First-principles data

HSE06 hybrid DFT run on Sc2TeS (R3m, rhombohedral), +2% biaxial strain in the (11-20) plane finished: volume = 21.4 Å³ per atom
DFT (PBEsol) run on YNbSe4 (C2/c, monoclinic), -1% biaxial strain in the (010) plane finished: lowest optical phonon at the zone centre (negative if imaginary) = 38.92 cm⁻¹